Simulation summary

PBEsol run on Bi2Zn2Ba in I4/mmm finished: bulk modulus B = 47 GPa
PET-MAD-S 1.6 (machine-learned potential) run on Zn2YGe2 in Cmcm finished: bulk modulus B = 75 GPa
PBEsol run on κ-Mo4Zr9O3 finished: bulk modulus B = 170 GPa
MACE-MPA-0 (machine-learned potential) run on HfSc2BaO6 in Pmc2_1 finished: bulk modulus B = 146 GPa